Calculated properties

TASK predicts that VPd12 (space group Im-3) has a DOS within ~0.4 eV of EF of 1.165 states/eV per atom.